Crystal; Space group; Case; Method; Result
ScIrGa4Al; P4/mmm; recoil-free γ-ray resonance absorption by iridium-193; r2SCAN; δ(Ir) relative to metallic Ir -0.10 mm/s
PbAl2O4; Ama2; -; r2SCAN; "single-crystal elastic constant C11 143 GPa; single-crystal elastic constant C12 48.6 GPa; single-crystal elastic constant C13 38.7 GPa; single-crystal elastic constant C22 130 GPa; single-crystal elastic constant C23 39.8 GPa; single-crystal elastic constant C33 143 GPa"
Ni3InGa2; P6/mmm; -; r2SCAN; formation enthalpy -0.3 eV per atom
ThCuPO; P4/nmm; -; HSE06; theoretical bandgap 0.0 eV
TaIrCu; Imm2; recoil-free γ-ray resonance absorption by iridium-193; r2SCAN; δ(Ir) relative to metallic Ir 0.81 mm/s
ZrCu2Ge2; I4/mmm; -; r2SCAN; "avg. Bader vol. (Zr) 15.4 Å³; avg. Bader vol. (Cu) 12.8 Å³; avg. Bader vol. (Ge) 18.0 Å³"
K2SrZn2O4; C2/m; -; r2SCAN; "potassium electric field gradient (V_zz) 3.83 ×10²¹ V/m²; (V_xx − V_yy)/V_zz at the K site 0.61; magnitude of the K quadrupole coupling constant 5.59 MHz; highest ν_NQR(K) 2.96 MHz; strontium electric field gradient (V_zz) 9.19 ×10²¹ V/m²; (V_xx − V_yy)/V_zz at the Sr site 0.50"
Mn3Ni; P63/mmc; -; r2SCAN; "perceptual lightness L* 79; CIE a* 1; yellowness (b*) -2; chroma in the CIE L*a*b* colour space 2"
Ra2YIrO6; Fm-3m; -; r2SCAN; "saturation magnetisation μ_0M_s 0.16 T; degree of spin polarisation at the Fermi energy -100 %"
Ni3V2S8; Pbam; -; r2SCAN; "effective electron mass in the c direction 0.39 m_e; electron effective mass along [100] 23 m_e; electron effective mass along the b axis 34 m_e"
C6H7Cl2N; P-1; -; r²SCAN+rVV10 shifted to the HSE06 gap; "refractive index in the long-wavelength limit 1.78; high-frequency dielectric constant ε_∞ 3.18; 589 nm refractive index 1.82; birefringence Δn at long wavelengths 0.302; Δn(589 nm) 0.330; Abbe no. 26"
Ca4AsBr5; C2/m; -; r²SCAN+rVV10; theoretical bandgap 2.1 eV
Pt2Ag7Au2; C2/m; -; r2SCAN; "imaginary dielectric function ε_2 (interband only) at 3 eV 9.0; imaginary dielectric function ε_2 (interband only) at 5 eV 4.2"
Ba3HfTa4O15; Pc; -; r²SCAN shifted to the HSE06 gap; "refractive index in the long-wavelength limit 2.08; high-frequency dielectric constant ε_∞ 4.32; 589 nm refractive index 2.13; birefringence Δn at long wavelengths 0.030; Δn(589 nm) 0.036; Abbe no. 30"
YPd7Zn5; Imm2; -; r2SCAN; ⟨ε_2^inter⟩ (800–2500 nm) 46
BaCoIrGe2; I-4m2; -; r2SCAN; "5p orbital population per Ba atom (occupied states) 6.0; band center ε_5p − E_F of occupied Ba states -13.75 eV; 3d orbital population per Co atom (occupied states) 8.0; band center ε_3d − E_F of occupied Co states -1.56 eV; 5d orbital population per Ir atom (occupied states) 8.1; band center ε_5d − E_F of occupied Ir states -3.26 eV"
Rb2Mg2HF5; P4/mmm; -; r²SCAN + spin-orbit coupling; "VB spin splitting 0.00 meV; k-linear spin-splitting coefficient of the valence band 0.00 eV Å; SOC-induced conduction-band spin splitting 0.00 meV; spin-splitting parameter α of the conduction band 0.00 eV Å"
Sc6Ni5Rh; Cmmm; -; r2SCAN; N(E_F) 0.63 per eV per atom
Ca3PdN; Pm-3m; -; r2SCAN; "absorption cross section per particle volume (C_abs/V) for a small sphere immersed in water, 400 to 700 nm 17 μm²/μm³; absorption cross section per particle volume (C_abs/V) for a small sphere immersed in water, 700 to 1350 nm 16 μm²/μm³"
Cs6Fe2O5; C2/m; -; r²SCAN+U+rVV10; "dE_g/dP 120 meV/GPa; theoretical dE_g/d ln V -3.93 eV; theoretical direct band gap deformation potential ∂E_g,dir/∂ln V -3.92 eV; relative change in magnetic moment per unit volumetric strain, (dM/M)/(dV/V) 0.11; incompressibility K 32.7 GPa"
Tl2PbHgBr6; R3; -; r²SCAN+rVV10; "mean Bader effective charge Q_B of Tl 0.72 e; mean Bader effective charge Q_B of Pb 1.20 e; mean Bader effective charge Q_B of Hg 0.79 e; mean Bader effective charge Q_B of Br -0.57 e"
ZrVAt6; P-31m; -; r²SCAN+rVV10; formation enthalpy -0.7 eV per atom
SrMgAu11; C2/m; -; r2SCAN; "imaginary dielectric function ε_2 (interband only) at 0.5 eV 76; imaginary dielectric function ε_2 (interband only) at 0.75 eV 53; imaginary dielectric function ε_2 (interband only) at 1 eV 47; imaginary dielectric function ε_2 (interband only) at 1.25 eV 37; imaginary dielectric function ε_2 (interband only) at 1.5 eV 25; imaginary dielectric function ε_2 (interband only) at 2 eV 12"
NaTl2CaCl5; Cmc21; -; r²SCAN+rVV10; "sodium electric field gradient (V_zz) -0.89 ×10²¹ V/m²; (V_xx − V_yy)/V_zz at the Na site 0.94; magnitude of the Na quadrupole coupling constant 2.23 MHz; highest ν_NQR(Na) 1.27 MHz; calcium electric field gradient (V_zz) 1.28 ×10²¹ V/m²; (V_xx − V_yy)/V_zz at the Ca site 0.16"
Sc2VMoO6; R3; -; r²SCAN+U; "convex hull distance ΔE_hull 32 meV/atom; crystallographic density D_x 4.86 g/cm^3"
YAlGeO5; Pbam; -; r2SCAN; "avg. Bader vol. (Y) 12.0 Å³; avg. Bader vol. (Al) 3.1 Å³; avg. Bader vol. (Ge) 7.1 Å³; avg. Bader vol. (O) 12.5 Å³"
Ag3AsSe3; R3c; -; HSE06; "theoretical smallest direct gap 1.89 eV; bandgap calculated with spin–orbit coupling (SOC) 1.46 eV"
HfTaB3; Cmcm; -; r2SCAN; "magnitude of the Ta quadrupole coupling constant 939 MHz; highest ν_NQR(Ta) 201 MHz"
Ta6Zn7; R-3m; -; r2SCAN; theoretical bandgap 0.0 eV
Mg4Pd2Ag3; P-3m1; -; r2SCAN; ⟨ε_2^inter⟩ (800–2500 nm) 14
UWO5; P2221; -; r²SCAN+U shifted to the HSE06 gap; "theoretical absorption onset relative to the band gap 0.10 eV; E_onset (direct absorption, α = 10/μm) 1.69 eV; α at 589 nm (direct transitions only) 9.6 per μm; maximum theoretical PV efficiency for a 0.5-micrometer-thick absorber (direct absorption only) 29.3 %"
Ti2Mn; I4/mcm; -; r2SCAN; "local magnetic moment on Ti 1.04 μ_B; local magnetic moment on Mn -2.57 μ_B"